{"compound": "SrSn3S4", "space_group": "R3, #146", "method": "r²SCAN+rVV10", "net magnetization [Bohr magnetons per atom]": 0.0}
{"compound": "Zr3NbBe2B6", "space_group": "P6/mmm", "method": "r2SCAN", "net magnetization [Bohr magnetons per atom]": 0.0}